Simulation summary

* gaseous AsH(OH), name: hydrido(hydroxo)arsenic: binary-encounter-Bethe (BEB) theory on Hartree-Fock orbitals with an ωB97M-V threshold (remark: this method missed its lab check) peak total electron-impact ionization cross section 5.94 Å²
* gaseous AlMeF2, name: difluoro(methyl)aluminium: binary-encounter-Bethe (BEB) theory on Hartree-Fock orbitals with an ωB97M-V threshold (remark: this method missed its lab check) peak total electron-impact ionization cross section 6.87 Å²